Task: estimate the PBEsol result for PtIrCa2O6 in P-3m1.
Answer: density 7.256 g/cm³, mean distance to the nearest neighbour 2.125 Å, lattice constant a 5.138 Å, lattice constant c 5.639 Å and mean distance from the Ca site to its 6 nearest neighbours 2.570 Å

Task: estimate the HSE12 result for MnFe5In4 in P4/mmm.
Answer: density of states within about 0.2 eV of the Fermi level 0.287 states/eV per atom, spin polarisation near the Fermi level -34.41 % and largest spin moment on one atom 3.756 μB

Task: estimate the r2SCAN+rVV10 result for SnTiNbS6 in P3m1.
Answer: volume 20.6 Å³/atom

Task: estimate the PET-MAD-S 1.6 (machine-learned potential) result for Pd3V2 in I4/mmm (remark: without LO-TO splitting).
Answer: highest zone-center phonon 276 cm-1

Q: What does HSE06 give for CaO6Cl2 in C2/c (lattice fixed to that of CaO6Br2)?
A: The theoretical band gap is 6.80 eV.

Q: What does r2SCAN give for Cd5SnSeTe5 in Pm (lattice fixed to that of SnGe5SeTe5)?
A: The density of states within about 0.4 eV of the Fermi level is 0.190 states/eV per atom.

Q: What does PET-OMat-S (machine-learned potential) give for Mo3Al in Fm-3m (remark: without LO-TO splitting)?
A: The highest zone-center phonon is 320 cm-1.

Task: estimate the PBEsol result for Pb2BaTe3 in P-3m1 (+1% (0001) biaxial strain, out-of-plane dimension fixed).
Answer: electron effective mass 0.17 m_e